{"compound": "gamma-titanium monoaluminide", "system": "uniaxial [110] strain of +0.75%", "method": "EAM (force field)", "remark": "without LO-TO splitting", "highest optical phonon frequency at Γ [1/cm]": 288}
{"compound": "LaCoZn", "space_group": "P-62m", "method": "SevenNet-0 (machine-learned potential)", "remark": "without LO-TO splitting", "highest optical phonon frequency at Γ [1/cm]": 194}
{"compound": "MgSnS3", "space_group": "C2/c, monoclinic", "method": "MACE-MPA-0 (machine-learned potential)", "remark": "without LO-TO splitting", "highest optical phonon frequency at Γ [1/cm]": 361}
{"compound": "Rh6AgAuZn4", "space_group": "I4/mmm, tetragonal", "method": "PET-OMat-S (machine-learned potential)", "remark": "without LO-TO splitting", "highest optical phonon frequency at Γ [1/cm]": 240}